Within DFT (r2SCAN), Mn dopant at the coincident-lattice interphase boundary between Ru(0001) and body-centred cubic Ta(110) (Γ = 1/0.76 atoms/nm², 6:5 interface supercell, twisted by 19.5°, Ta lattice strained 0.2% and -1.8%) (remark: not checked against measurements; an idealized interface, with no sites tried inside the Ta; the conductor would break within itself first) is found to have an energy change on moving the solute from a substitutional site in bulk ruthenium to the tantalum fracture surface (negative if bound) of 0.03 eV.